Relaxed structures from a DFT study of Ag on Si's site at the 30° Shockley partial in Si (Fd-3m)

They can include metastable forms and reference structures, such as a clean host or a free molecule. Learned potentials proposed many of the starting structures, and made any amorphous part.

The defect in the dipole's cell (AgSi575, charge -1), relaxed in r2SCAN:
576
Lattice="20.5541 -18.8822 0.9265 19.5229 18.8822 -0.7957 0 0 15.3992" pbc="T T T"
Si 11.989 6.651 -0.265
Si 12.006 9.031 -0.304
Si 27.558 9.822 -0.277
Si 25.382 6.668 -0.179
Si 25.356 9.017 -0.191
Si 14.241 9.813 -0.193
Si 14.257 12.181 -0.175
Si 16.548 3.543 -0.074
Si 23.226 3.527 -0.069
Si 16.5 5.897 -0.144
Si 23.173 5.88 -0.125
Si 18.727 6.669 -0.119
Si 18.708 9.026 -0.136
Si 20.931 9.807 -0.135
Si 20.938 12.163 -0.107
Si 23.157 12.947 -0.135
Si 16.5 12.955 -0.114
Si 23.193 15.303 -0.07
Si 21.018 2.738 -0.04
Si 16.558 15.314 -0.043
Si 18.801 16.106 -0.021
Si 12.378 -0.41 0.141
Si 18.913 -0.4 0.096
Si 14.549 0.393 0.071
Si 21.118 0.384 0.072
Si 19.05 -2.756 0.201
Si 12.418 -2.777 0.264
Si 25.756 -2.751 0.264
Si 28.085 -6.662 0.419
Si 10.284 -6.036 0.429
Si 10.281 -3.728 0.432
Si 8.045 -6.729 0.55
Si 30.321 -5.837 0.514
Si 30.327 -3.445 0.451
Si 5.879 -2.781 0.666
Si 32.597 -2.716 0.83
Si 5.955 -0.403 0.844
Si 3.79 0.39 0.925
Si 39.551 -0.409 1.057
Si 37.36 0.398 1.113
Si 4.074 2.736 1.138
Si 6.336 3.524 1.239
Si 32.819 -0.375 1.278
Si 6.383 5.89 1.318
Si 33.115 3.608 1.425
Si 33.134 5.947 1.467
Si 8.63 6.646 1.521
Si 30.906 2.871 1.648
Si 28.699 6.714 1.601
Si 28.676 9.052 1.617
Si 10.877 9.84 1.587
Si 9.186 -0.626 1.714
Si 10.952 2.693 1.683
Si 13.139 5.881 1.686
Si 26.505 5.892 1.734
Si 15.363 9.035 1.745
Si 24.253 9.797 1.747
Si 13.175 3.518 1.767
Si 26.547 3.539 1.787
Si 19.844 5.88 1.814
Si 15.369 6.674 1.765
Si 22.061 6.663 1.802
Si 22.037 9.016 1.787
Si 17.594 9.812 1.787
Si 24.252 12.146 1.772
Si 17.606 12.171 1.814
Si 19.836 12.954 1.828
Si 28.827 -0.382 1.947
Si 24.476 0.384 1.947
Si 17.679 2.747 1.869
Si 24.349 2.739 1.856
Si 19.898 3.525 1.874
Si 19.886 15.311 1.898
Si 22.113 16.105 1.879
Si 15.595 -0.397 2.043
Si 22.271 -0.409 1.989
Si 11.245 0.367 2.038
Si 17.8 0.396 2.013
Si 17.965 -16.114 2.084
Si 20.191 -15.32 2.064
Si 20.24 -12.963 2.132
Si 20.176 -3.55 2.138
Si 15.722 -2.751 2.127
Si 22.392 -2.763 2.137
Si 15.822 -12.157 2.188
Si 22.473 -12.186 2.158
Si 15.818 -9.808 2.209
Si 22.474 -9.824 2.216
Si 18.038 -9.03 2.164
Si 18.014 -6.676 2.181
Si 24.698 -6.688 2.25
Si 13.566 -5.904 2.234
Si 20.238 -5.91 2.216
Si 13.524 -3.551 2.188
Si 26.897 -3.534 2.232
Si 11.37 -9.066 2.324
Si 24.711 -9.051 2.27
Si 26.931 -5.898 2.318
Si 9.168 -2.886 2.324
Si 29.121 -2.709 2.307
Si 30.888 0.612 2.262
Si 29.201 -9.853 2.414
Si 11.371 -6.728 2.363
Si 31.444 -6.659 2.474
Si 6.941 -5.96 2.496
Si 6.96 -3.623 2.543
Si 33.695 -5.904 2.667
Si 33.742 -3.539 2.739
Si 7.256 0.361 2.694
Si 36.011 -2.773 2.815
Si 2.718 -0.409 2.851
Si 0.525 0.394 2.902
Si 36.288 -0.419 3.032
Si 34.122 0.382 3.126
Si 7.479 2.702 3.149
Si 34.199 2.763 3.3
Si 32.025 6.714 3.412
Si 9.749 3.432 3.537
Si 29.789 3.712 3.54
Si 9.756 5.824 3.48
Si 29.786 6.021 3.537
Si 11.996 9.031 3.538
Si 11.99 6.65 3.582
Si 27.58 9.807 3.577
Si 14.319 2.737 3.732
Si 27.651 2.763 3.714
Si 16.496 5.886 3.705
Si 23.183 5.879 3.723
Si 18.723 6.666 3.731
Si 25.394 6.671 3.669
Si 18.709 9.023 3.714
Si 25.367 9.021 3.661
Si 14.233 9.818 3.655
Si 20.932 9.807 3.715
Si 14.251 12.186 3.679
Si 20.944 12.165 3.741
Si 23.167 12.949 3.713
Si 16.494 12.957 3.742
Si 27.691 0.395 3.843
Si 21.027 2.737 3.808
Si 16.544 3.529 3.773
Si 23.235 3.525 3.779
Si 16.546 15.316 3.817
Si 23.214 15.307 3.776
Si 18.787 16.108 3.837
Si 18.953 -0.394 3.927
Si 25.52 -0.409 3.922
Si 21.16 0.384 3.91
Si 21.277 -16.122 3.98
Si 23.534 -15.367 3.99
Si 16.882 -15.315 4.034
Si 23.6 -13.027 4.049
Si 19.052 -2.747 4.043
Si 12.225 -0.429 4.047
Si 14.438 0.387 3.952
Si 16.916 -12.959 4.095
Si 19.136 -12.176 4.066
Si 19.131 -9.819 4.089
Si 14.669 -9.026 4.122
Si 14.684 -6.677 4.146
Si 16.895 -5.885 4.1
Si 23.515 -3.56 4.088
Si 16.843 -3.534 4.05
Si 12.414 -2.775 4.12
Si 25.735 -2.759 4.12
Si 25.822 -12.199 4.159
Si 12.478 -9.836 4.217
Si 25.834 -9.829 4.211
Si 21.368 -9.078 4.17
Si 21.339 -6.712 4.168
Si 23.561 -5.919 4.165
Si 28.079 -9.049 4.312
Si 28.076 -6.668 4.274
Si 10.242 -5.917 4.286
Si 10.224 -3.555 4.296
Si 30.338 -3.457 4.295
Si 8.044 -6.729 4.402
Si 30.318 -5.845 4.361
Si 5.918 -2.796 4.51
Si 6.133 -0.435 4.633
Si 32.624 -2.735 4.661
Si 3.926 0.385 4.74
Si 30.931 0.605 4.718
Si 32.984 -0.405 5.026
Si 39.492 -0.406 4.951
Si 37.297 0.395 5.015
Si 4.087 2.747 4.995
Si 6.35 3.515 5.075
Si 33.13 3.61 5.246
Si 6.39 5.882 5.16
Si 33.139 5.947 5.312
Si 30.931 2.859 5.369
Si 8.635 6.644 5.366
Si 10.879 9.842 5.435
Si 10.923 2.68 5.547
Si 13.129 5.87 5.538
Si 28.697 6.719 5.501
Si 28.685 9.056 5.499
Si 13.159 3.502 5.62
Si 26.541 3.542 5.639
Si 26.5 5.895 5.592
Si 15.362 6.663 5.613
Si 22.063 6.662 5.647
Si 15.357 9.026 5.589
Si 22.038 9.015 5.635
Si 17.591 9.806 5.634
Si 24.253 9.795 5.597
Si 24.249 12.144 5.626
Si 28.982 -0.367 5.695
Si 17.684 2.748 5.715
Si 24.343 2.739 5.714
Si 19.901 3.526 5.72
Si 19.846 5.881 5.661
Si 17.61 12.166 5.66
Si 19.84 12.952 5.674
Si 19.893 15.31 5.741
Si 22.122 16.106 5.72
Si 15.631 -0.399 5.849
Si 17.826 0.396 5.832
Si 24.439 0.384 5.841
Si 17.953 -16.12 5.944
Si 20.18 -15.325 5.919
Si 22.243 -0.415 5.868
Si 20.24 -12.972 5.98
Si 22.499 -12.277 5.961
Si 15.822 -12.153 6.032
Si 15.754 -9.805 6.03
Si 17.94 -9.017 5.964
Si 17.997 -6.666 6.026
Si 13.531 -3.555 6.038
Si 20.161 -3.548 5.981
Si 15.728 -2.752 5.971
Si 22.381 -2.771 5.994
Si 11.09 0.348 5.987
Si 22.479 -9.979 6.052
Si 24.673 -9.082 6.127
Si 24.668 -6.709 6.115
Si 13.572 -5.907 6.079
Si 20.222 -5.905 6.09
Si 26.903 -3.53 6.079
Si 29.142 -2.701 6.141
Si 11.384 -9.068 6.163
Si 11.376 -6.732 6.165
Si 26.913 -5.904 6.17
Si 29.209 -9.855 6.259
Si 31.443 -6.656 6.325
Si 9.143 -2.875 6.302
Si 6.936 -5.962 6.35
Si 6.943 -3.625 6.421
Si 33.688 -5.896 6.524
Si 33.73 -3.527 6.605
Si 7.092 0.391 6.649
Si 35.993 -2.761 6.676
Si 2.777 -0.407 6.651
Si 0.586 0.403 6.714
Si 36.153 -0.397 6.931
Si 9.142 -0.623 6.959
Si 33.944 0.422 7.039
Si 7.45 2.721 7.021
Si 34.161 2.785 7.157
Si 9.749 5.83 7.335
Si 32.033 6.718 7.261
Si 9.734 3.441 7.394
Si 29.852 3.544 7.376
Si 29.834 5.905 7.381
Si 11.987 6.651 7.433
Si 11.997 9.031 7.387
Si 27.566 9.822 7.429
Si 25.384 6.668 7.522
Si 25.362 9.017 7.512
Si 14.235 9.812 7.501
Si 14.258 12.18 7.522
Si 27.848 0.417 7.635
Si 14.331 2.738 7.578
Si 27.662 2.763 7.556
Si 16.551 3.535 7.62
Si 23.227 3.528 7.631
Si 16.501 5.891 7.553
Si 23.174 5.88 7.575
Si 18.727 6.668 7.579
Si 18.708 9.024 7.563
Si 20.931 9.806 7.565
Si 20.939 12.163 7.593
Si 23.158 12.948 7.565
Si 16.5 12.955 7.585
Si 23.192 15.305 7.631
Si 25.635 -0.4 7.738
Si 21.019 2.738 7.659
Si 16.559 15.315 7.656
Si 18.801 16.11 7.679
Si 21.293 -16.109 7.827
Si 19.078 -9.762 7.814
Si 12.38 -0.411 7.841
Si 18.91 -0.393 7.79
Si 14.551 0.391 7.771
Si 21.118 0.384 7.77
Si 16.862 -15.308 7.884
Si 23.538 -15.329 7.858
Si 23.592 -12.975 7.93
Si 16.926 -12.948 7.939
Si 19.142 -12.118 7.89
Si 23.525 -3.556 7.935
Si 16.836 -3.532 7.908
Si 19.043 -2.743 7.894
Si 25.832 -12.2 8.007
Si 25.857 -9.83 8.046
Si 14.702 -9.029 7.999
Ag 21.377 -9.031 7.986
Si 14.678 -6.679 8.003
Si 16.887 -5.885 7.956
Si 23.526 -5.922 8.025
Si 12.422 -2.779 7.964
Si 25.75 -2.751 7.966
Si 12.491 -9.817 8.085
Si 28.082 -6.665 8.116
Si 21.269 -6.617 8.085
Si 10.287 -6.037 8.13
Si 10.284 -3.728 8.132
Si 30.325 -3.445 8.148
Si 28.09 -9.047 8.155
Si 30.317 -5.837 8.211
Si 8.047 -6.728 8.251
Si 5.877 -2.776 8.367
Si 32.596 -2.714 8.529
Si 5.953 -0.396 8.546
Si 3.789 0.405 8.636
Si 39.552 -0.403 8.759
Si 37.365 0.412 8.811
Si 4.069 2.757 8.86
Si 6.336 3.527 8.944
Si 32.821 -0.372 8.979
Si 6.384 5.892 9.022
Si 33.12 3.616 9.124
Si 33.147 5.956 9.165
Si 8.632 6.647 9.223
Si 30.911 2.879 9.348
Si 28.703 6.717 9.302
Si 28.688 9.055 9.325
Si 10.881 9.842 9.284
Si 9.187 -0.626 9.414
Si 10.951 2.694 9.382
Si 13.138 5.881 9.384
Si 26.508 5.895 9.434
Si 15.358 9.033 9.44
Si 24.254 9.797 9.446
Si 13.175 3.518 9.466
Si 26.55 3.543 9.487
Si 19.844 5.88 9.513
Si 15.368 6.671 9.462
Si 22.061 6.663 9.501
Si 22.038 9.015 9.486
Si 17.59 9.811 9.485
Si 24.253 12.146 9.471
Si 17.606 12.171 9.512
Si 19.835 12.954 9.527
Si 28.832 -0.375 9.645
Si 24.48 0.392 9.646
Si 17.679 2.748 9.569
Si 24.352 2.745 9.555
Si 19.898 3.526 9.573
Si 19.885 15.312 9.597
Si 22.11 16.108 9.579
Si 15.595 -0.397 9.746
Si 22.275 -0.399 9.688
Si 11.246 0.367 9.737
Si 17.8 0.397 9.714
Si 17.975 -16.096 9.779
Si 20.199 -15.278 9.755
Si 20.263 -12.907 9.808
Si 22.503 -12.125 9.845
Si 18.07 -9.011 9.817
Si 15.723 -2.75 9.831
Si 22.392 -2.749 9.834
Si 15.837 -12.142 9.88
Si 15.843 -9.791 9.906
Si 22.648 -9.769 9.906
Si 18.012 -6.657 9.881
Si 24.716 -6.682 9.943
Si 13.569 -5.904 9.939
Si 20.199 -5.795 9.943
Si 13.526 -3.551 9.891
Si 20.154 -3.468 9.862
Si 26.906 -3.524 9.929
Si 11.386 -9.065 10.039
Si 24.829 -9.041 10.013
Si 26.941 -5.886 10.016
Si 9.169 -2.886 10.024
Si 29.128 -2.701 10.006
Si 30.892 0.619 9.96
Si 29.209 -9.852 10.113
Si 11.374 -6.727 10.066
Si 31.449 -6.657 10.169
Si 6.942 -5.959 10.195
Si 6.961 -3.62 10.242
Si 33.699 -5.901 10.364
Si 33.744 -3.536 10.436
Si 7.257 0.363 10.395
Si 36.013 -2.766 10.513
Si 2.714 -0.405 10.553
Si 0.526 0.412 10.6
Si 36.293 -0.41 10.729
Si 34.128 0.39 10.824
Si 7.48 2.703 10.851
Si 34.206 2.772 10.998
Si 32.034 6.72 11.111
Si 9.75 3.433 11.239
Si 29.794 3.719 11.239
Si 9.757 5.825 11.182
Si 29.793 6.027 11.237
Si 11.997 9.032 11.24
Si 11.991 6.651 11.283
Si 27.581 9.808 11.278
Si 14.318 2.739 11.432
Si 27.656 2.77 11.414
Si 16.495 5.887 11.404
Si 23.184 5.882 11.423
Si 18.722 6.666 11.43
Si 25.394 6.673 11.368
Si 18.706 9.023 11.412
Si 25.368 9.022 11.36
Si 14.233 9.817 11.354
Si 20.929 9.807 11.413
Si 14.252 12.187 11.377
Si 20.943 12.164 11.44
Si 23.166 12.948 11.411
Si 16.494 12.958 11.44
Si 27.698 0.402 11.543
Si 21.028 2.743 11.508
Si 16.544 3.53 11.474
Si 23.236 3.529 11.479
Si 16.547 15.319 11.514
Si 23.214 15.306 11.473
Si 18.787 16.112 11.534
Si 18.946 -0.365 11.646
Si 25.526 -0.399 11.62
Si 21.16 0.392 11.61
Si 21.277 -16.098 11.674
Si 16.89 -15.301 11.729
Si 23.524 -15.317 11.713
Si 19.182 -9.794 11.749
Si 12.226 -0.428 11.747
Si 14.438 0.389 11.653
Si 23.583 -12.955 11.774
Si 16.932 -12.943 11.788
Si 19.153 -12.152 11.752
Si 14.719 -9.025 11.842
Si 21.418 -9.022 11.775
Si 21.349 -6.664 11.823
Si 16.897 -5.887 11.805
Si 23.579 -5.897 11.849
Si 16.845 -3.532 11.758
Si 23.526 -3.541 11.78
Si 12.414 -2.774 11.822
Si 19.039 -2.706 11.768
Si 25.746 -2.746 11.816
Si 25.83 -12.187 11.866
Si 12.514 -9.831 11.932
Si 25.918 -9.821 11.935
Si 14.69 -6.676 11.854
Si 28.135 -9.039 12.036
Si 28.099 -6.659 11.967
Si 10.244 -5.916 11.987
Si 10.224 -3.555 11.996
Si 30.347 -3.449 11.993
Si 8.045 -6.728 12.102
Si 30.334 -5.837 12.058
Si 5.917 -2.795 12.208
Si 6.132 -0.433 12.332
Si 32.63 -2.729 12.359
Si 3.925 0.39 12.438
Si 30.937 0.614 12.416
Si 39.493 -0.401 12.646
Si 32.99 -0.399 12.723
Si 37.3 0.404 12.714
Si 4.084 2.754 12.695
Si 6.35 3.516 12.778
Si 33.138 3.617 12.944
Si 6.391 5.884 12.864
Si 33.148 5.955 13.011
Si 30.937 2.867 13.068
Si 8.638 6.644 13.071
Si 10.895 9.844 13.148
Si 10.925 2.681 13.246
Si 13.13 5.872 13.238
Si 28.699 6.721 13.2
Si 28.688 9.057 13.197
Si 13.16 3.504 13.32
Si 26.543 3.545 13.338
Si 26.502 5.898 13.291
Si 15.363 6.665 13.313
Si 22.062 6.663 13.347
Si 15.357 9.028 13.289
Si 22.035 9.016 13.333
Si 17.59 9.806 13.334
Si 24.249 9.796 13.294
Si 24.248 12.144 13.325
Si 28.99 -0.358 13.395
Si 24.345 2.743 13.413
Si 17.68 2.758 13.423
Si 19.9 3.529 13.421
Si 19.846 5.882 13.361
Si 17.609 12.166 13.359
Si 19.838 12.952 13.373
Si 19.892 15.309 13.438
Si 22.12 16.101 13.417
Si 17.821 0.411 13.547
Si 24.443 0.389 13.54
Si 17.958 -16.108 13.64
Si 20.187 -15.307 13.618
Si 15.63 -0.397 13.552
Si 22.247 -0.403 13.566
Si 20.242 -12.948 13.677
Si 22.474 -12.163 13.699
Si 15.836 -12.148 13.729
Si 22.489 -9.8 13.738
Si 18.062 -9.023 13.694
Si 18.017 -6.67 13.728
Si 20.236 -5.89 13.747
Si 13.531 -3.555 13.741
Si 20.173 -3.533 13.684
Si 15.728 -2.751 13.674
Si 22.391 -2.756 13.686
Si 11.09 0.349 13.687
Si 15.839 -9.799 13.753
Si 24.731 -9.035 13.81
Si 24.716 -6.671 13.79
Si 13.573 -5.908 13.782
Si 26.918 -3.512 13.775
Si 29.155 -2.69 13.841
Si 11.388 -9.069 13.861
Si 11.377 -6.732 13.867
Si 26.95 -5.881 13.861
Si 29.232 -9.854 13.98
Si 31.448 -6.655 14.027
Si 6.934 -5.962 14.048
Si 9.142 -2.875 14.001
Si 6.942 -3.626 14.119
Si 33.692 -5.894 14.224
Si 33.731 -3.526 14.304
Si 2.776 -0.414 14.344
Si 7.092 0.39 14.347
Si 35.994 -2.761 14.375
Si 0.586 0.4 14.411
Si 36.154 -0.397 14.627
Si 9.142 -0.623 14.657
Si 33.946 0.424 14.739
Si 7.453 2.719 14.72
Si 34.161 2.786 14.857
Si 9.752 5.828 15.035
Si 32.033 6.717 14.959
Si 9.736 3.44 15.094
Si 29.852 3.543 15.075
Si 29.833 5.905 15.079
Si 27.849 0.416 15.335
Si 14.331 2.74 15.279
Si 27.661 2.763 15.256
Si 25.635 -0.4 15.438
Si 21.29 -16.113 15.522
Si 16.864 -15.313 15.586
Si 23.531 -15.323 15.551
Si 16.913 -12.955 15.645
Si 23.58 -12.961 15.623
Si 19.137 -12.17 15.614
Si 19.15 -9.811 15.632
Si 16.84 -3.538 15.606
Si 23.529 -3.542 15.63
Si 25.825 -12.195 15.707
Si 14.714 -9.034 15.691
Si 21.378 -9.037 15.674
Si 14.684 -6.683 15.703
Si 21.351 -6.679 15.683
Si 16.896 -5.893 15.655
Si 23.58 -5.9 15.702
Si 12.497 -9.819 15.778
Si 25.842 -9.824 15.75
Si 28.085 -9.043 15.862
